DFT results

crystal; symmetry; system; theory; remark; smallest-magnitude principal value of the ¹⁷⁷Hf hyperfine tensor [MHz]; hafnium-177 hyperfine interaction tensor eigenvalue with the middle absolute value [MHz]; ¹⁷⁷Hf principal hyperfine coupling constant (largest in magnitude) [MHz]
baddeleyite-type HfO2; -; yttrium-nitrogen pair (Y_Hf–N_O), charge -1, spin 1/2, on the O site with 4 Hf at a mean 2.20 Å, about C1 symmetry, nucleus: Hf with 6 O at 2.06 to 2.24 Å and 1 N at 2.22 Å, 2.22 Å from the atom with the most spin; HSE; "this charge is never the stable one; the isotropic part lacks core polarization"; -17.2; -18.0; -20.4
HfZrO4; Pc; La on Zr's site next to Sr on Hf's site, polar orthorhombic phase, Hf and Zr in alternate (001) planes, charge 0, spin 1/2, about C1 symmetry, nucleus: Hf with 7 O at 2.06 to 2.23 Å, 3.19 Å from the atom with the most spin; HSE; "the defect's images may have set the spin's place; the isotropic part lacks core polarization"; -9.18; -9.58; -10.6
β-Si3N4; P63/m; C on Si's site next to Hf on Si's site, charge -3, spin 1/2, about C1 symmetry, nucleus: Hf with 5 N at 2.03 to 2.32 Å, part of the defect, 3.17 Å from the atom with the most spin; HSE; the isotropic part lacks core polarization; -7.24; 9.76; -10.1
α-quartz SiO2; P3221; Hf on Si's site next to Zr on Si's site, charge -1, spin 1/2, about C1 symmetry, nucleus: Hf with 4 O at 1.92 to 1.95 Å, part of the defect, 3.06 Å from the atom with the most spin; HSE; "hardly checked against measurements for such a metal; a lower, rearranged state exists; the isotropic part lacks core polarization"; 114; 121; 160
HfSiO4; I41/amd; B on Si's site next to P on Si's site, charge -1, spin 1/2, about C1 symmetry, nucleus: Hf with 8 O at 2.11 to 2.27 Å, 3.48 Å from the atom with the most spin; HSE; "this charge is never the stable one; the isotropic part lacks core polarization"; -6.15; -7.11; -7.13
m-O2Zr; -; hafnium-gallium pair (Hf_Zr–Ga_Zr), charge 0, spin 1/2, about C1 symmetry, nucleus: Hf with 7 O at 2.04 to 2.27 Å, part of the defect, 5.76 Å from the atom with the most spin; HSE; "a lower, rearranged state exists; the isotropic part lacks core polarization"; -0.01; -0.04; -0.06